First-principles data

Calculations on Ho3Mg8 (space group R-3m) with r2SCAN+rVV10 yield a G of 29 GPa and a tensile modulus of 71 GPa.
Calculations on a (20-21) slab of Fe4LuB (space group P6/mmm) with r²SCAN yield a specific surface energy of 2.43 J/m².
Calculations on NiMg4Li3 (space group P4/mmm) (spin-orbit: if heavy) with r²SCAN yield an electrical resistivity due to phonon scattering at 300 K along the least resistive direction of 9.19 μΩ cm, a resistivity anisotropy ρ_max/ρ_min of 1.16, a phonon contribution to the resistivity at 77 K from Ziman's formula with the r2SCAN functional and any spin-orbit coupling (SOC) correction of 1.30 μΩ cm, a relative increase in electron-phonon resistivity with temperature at 300 K in r²SCAN (spin-orbit correction included, if any) of 0.381 % per K, an electron transport relaxation time τ_tr at 300 K (Drude model, r2SCAN, incl. any SOC correction) of 15.4 fs and a Drude plasma frequency from r2SCAN, SOC-corrected where applicable of 5.73 eV.
Calculations on Ruddlesden–Popper Sn2Ba3O7 with r²SCAN yield a cell volume per atom of 15.5 Å³/atom.
With GGA-PBEsol, we obtain for FeMgC2 (space group Amm2) (remark: the magnetic order is undecided) a largest site-resolved magnetic moment of 0.85 μB, a saturation magnetic polarisation J_s of 0.00 T, a modulus of the electron spin polarization P(E_F) of 0.00 % and a min(E_non-FM) − E_FM of -4 meV per magnetic atom.
With the Bethe-Salpeter equation (on r2SCAN's bands), we obtain for Tm4Na5Si4O16F (space group I-4) a Bethe-Salpeter binding energy E_b of the first singlet exciton of 0.798 eV, an oscillator strength f of the lowest-energy bright exciton, maximized over light polarization of 0.66 per nm³, a total oscillator strength density of the lowest-lying bright exciton of 0.22 per nm³, an energy spacing from the lowest singlet exciton (S_1) to the first nondark one of 56 meV and an E(first bright exciton) − E(S_1) of 56 meV.
With DD-r2SCANH with spin-orbit coupling, we obtain for MoMg3N4 (space group Pmn21) a minimum direct energy gap less the fundamental gap with the dielectric-dependent hybrid DD-r²SCANH of 0.07 eV.
Calculations on FeHfI6 (space group P-31c) with r2SCAN+rVV10 (remark: the magnetic order is undecided) yield a net magnetization of 0.00 Bohr magnetons per atom.
With r²SCAN, we obtain for Pd3Sr2As3 (space group Immm) an E_form of -0.95 eV per atom.
Calculations on ordered Mg0.5Zn0.5Te (space group P-4m2) with an independent-particle absorption spectrum (r2SCAN+rVV10, shifted to HSE06's gap) yield a theoretical absorption onset relative to the band gap of 0.04 eV, an optical anisotropy Δn (589 nm) of 0.015 and an optical constant n at 589 nm of 2.69.
With r2SCAN with the coupling to phonons, we obtain for D019 trititanium aluminide a r2SCAN electronic specific heat coefficient γ, including any spin-orbit correction of 5.58 mJ/(mol K²).
With r²SCAN, we obtain for barium tetragermanate (space group P321) a net magnetization of 0.00 Bohr magnetons per atom.
Calculations on ZrMnO3 (space group R3c) (temperature: 300, grain: 20) with r2SCAN+U (remark: without scattering by spins) yield a maximum directional κ_L at 300 K from the r2SCAN+U phonon Boltzmann transport equation of 7.62 W/(m K), an average κ_L at 300 K without isotope scattering (r2SCAN+U, phonon BTE) of 7.17 W/(m K), a lattice thermal conductivity along the a axis at 300 K from the Boltzmann transport equation with r2SCAN+U of 6.91 W/(m K), a lattice thermal conductivity along the b axis at 300 K (BTE, r2SCAN+U) of 6.91 W/(m K) and a κ_L along c at 300 K (r2SCAN+U, phonon BTE) of 7.62 W/(m K).
Calculations on NbSc6O12 (space group R-3) with r2SCAN, with independent particles yield a thin-film extinction coefficient (k) at λ = 248 nm of 0.59 and a film refractive index at 248 nm of 2.62.
With r²SCAN, we obtain for zinc diselenide (space group P-421m) a net magnetization of 0.00 Bohr magnetons per atom.
With r²SCAN, we obtain for Tb4Se5 (space group I4/m) an E_form of -2.17 eV per atom.